Simulation summary

- BN [F-43m], antimony replacing nitrogen at the intrinsic stacking fault on the (111) plane, charge state 0: DFT (r2SCAN) (remark: not checked against measurements) ΔE_seg (site adjacent to the fault plane, nearest position, negative = segregation favored) -0.412 eV, change in fault energy per 1% of sites, estimated for a dilute random solid solution -5.1 mJ/m²
- Mo [Im-3m], Sc on Mo's site at the coherent twin boundary on (112): RPBE on r2SCAN geometries (remark: not checked against measurements) ΔE_seg (site adjacent to the fault plane, nearest position, negative = segregation favored) 0.001 eV
- S_Si in CoSi(100) (Co/Si-terminated, site depth 0.6 Å), S does not stay on-site when relaxed: rev-vdW-DF2 (remark: this method missed its lab check on pure metals) impurity segregation energy, E(this site) − E(same site type 4.4 Å deep) -1.47 eV
- Ru [P63/mmc], Zr on Ru's site at the I2 stacking fault on (0001): RPBE on r2SCAN geometries (remark: not checked against measurements) ΔE_seg (site adjacent to the fault plane, nearest position, negative = segregation favored) -0.537 eV
- single W dopant replacing a host atom 2.2 Å under the Ti(0001) surface: RPBE on rescaled rev-vdW-DF2 geometries (remark: the same calculation in rev-vdW-DF2 missed its lab check on pure metals; magnetic, but relaxed without spin; reference state: magnetic, but relaxed without spin) impurity segregation energy, E(this site) − E(same site type 4.5 Å deep) -0.06 eV
- RuAl [Pm-3m], W on Al's site at the top of the slip by [001] on (110): PBEsol on r2SCAN geometries (remark: not checked against measurements; the reference site may not be converged; the straight path's top, though a path that relaxes sideways is lower) ΔE_seg (site adjacent to the fault plane, nearest position, negative = segregation favored) 0.873 eV, minimum segregation energy among sites near the fault, negative if attractive 0.014 eV
- B in place of one Ta atom 3.3 Å below the Si-terminated TaSi2(10-12) surface, B relaxes off the site: r2SCAN+rVV10 on rescaled rev-vdW-DF2 geometries (remark: the same calculation in rev-vdW-DF2 missed its lab check on pure metals; metastable, as the impurity lies lower away from the site; reference state: metastable, as the impurity lies lower away from the site) impurity segregation energy, E(this site) − E(same site type 4.2 Å deep) -1.02 eV
- GaAs [F-43m], Se_As at the (110) APB, after a lateral shift from the ideal structure, charge state +1: HSE06 on r2SCAN geometries (VASP) (remark: not checked against measurements) ΔE_seg (site adjacent to the fault plane, nearest position, negative = segregation favored) 0.389 eV, minimum segregation energy among sites near the fault, negative if attractive -0.043 eV
- Au [Fm-3m], calcium replacing gold at the intrinsic stacking fault on the (111) plane: RPBE on rescaled r2SCAN geometries (VASP) (remark: not checked against measurements) ΔE_seg (site adjacent to the fault plane, nearest position, negative = segregation favored) -0.043 eV
- Ge [Fd-3m], helium interstitial at an intrinsic-type stacking fault with (111) fault plane, charge state 0: r2SCAN (VASP) (remark: not checked against measurements) segregation energy at the lowest-energy site in the fault (negative = bound) -0.278 eV
- AlN [P63mc], Ca on Al's site at the I2 stacking fault on (0001), charge -1: DFT (r2SCAN) (remark: not checked against measurements) dopant segregation energy at the site closest to the fault plane, taken from the side of the polar fault with the lower dopant energy, negative values meaning segregation is favored 0.340 eV, dopant segregation energy at the most favorable site near the fault, taken from the side of the polar fault with the lower dopant energy, negative values meaning segregation is favored 0.208 eV
- Ta [Im-3m], Li on Ta's site at the top of the slip by 1/2[1-11] on (110): PBEsol on r2SCAN geometries (remark: not checked against measurements) ΔE_seg (site adjacent to the fault plane, nearest position, negative = segregation favored) -0.191 eV
- δ-Ni2Si(100) slab in which one Si atom 3.1 Å below the Ni-terminated surface is replaced by Pt, lattice constants ordered b < a < c: rev-vdW-DF2 (remark: this method missed its lab check on pure metals; a whole plane shifted sideways, so it may depend on the slab's size) impurity segregation energy, E(this site) − E(same site type 3.5 Å deep) -0.02 eV
- Cu [Fm-3m], interstitial B at the intrinsic stacking fault on (111): RPBE on r2SCAN geometries (remark: not checked against measurements) segregation energy at the lowest-energy site in the fault (negative = bound) -0.110 eV
- C [Fd-3m], Sc replacing C at the coherent twin interface with (111) twin plane, charge state -1: DFT (r2SCAN) (remark: not checked against measurements) ΔE_seg (site adjacent to the fault plane, nearest position, negative = segregation favored) -0.169 eV, minimum segregation energy among sites near the fault, negative if attractive -0.779 eV
- Hf in place of one Ir atom 0.6 Å below the Si-terminated IrSi(011) surface, axes b < a < c, Hf relaxes off the site: BEEF-vdW on rescaled rev-vdW-DF2 geometries (remark: the same calculation in rev-vdW-DF2 missed its lab check on pure metals; reference state: a whole plane shifted sideways, so it may depend on the slab's size) impurity segregation energy, E(this site) − E(same site type 3.5 Å deep) 0.16 eV